Calculated properties

Ga on Si's site next to In on Si's site in diamond cubic Si (Fd-3m) (charge -1, spin 1/2, about C3v symmetry, nucleus: Ga with 3 Si at 2.36 to 2.37 Å and 1 In at 2.68 Å, part of the defect and with the most spin) was studied in PBEsol on HSE06 geometries, where its atomic spin population (Voronoi partitioning) equals 0.225 electrons.